Calculated properties

Si(nPr)(OMe)3 adsorbed on amorphous SiO2 with 4.1 Si-CH3 per nm², coverage 0.69 per nm², intact; r2SCAN+rVV10 (remark: one small patch, and a learned potential made the glass); shortest nonbonded distance from adsorbate O to surface H 2.36 Å